Simulation summary

Q: What does DFT (r2SCAN) give for Ti2Cd (I4/mmm, tetragonal)?
A: The mean interband ε2 from 800 to 2500 nm is 42.

Q: What does DFT (r2SCAN) give for Sr3NiC4 (C2/m, monoclinic)?
A: The mean interband ε2 from 800 to 2500 nm is 10.